DFT results

## Cd2SnSe4 (space group I-4)
r2SCAN+rVV10 results
theoretical density: 5.55 g/cm3
energy above the convex hull of competing phases: 13 meV per atom
cohesion energy: 3.01 eV/atom

## CuMn2O5 (space group C2/c)
r2SCAN+U results
magnetization M: 0.62 μB/atom